First-principles data

crystal, symmetry, method, binding energy of the first direct exciton [eV], RI at 589 nm (incl. excitons)
GeHf2O8Ti, Cmm2, HSE06+BSE, 0.645, 2.204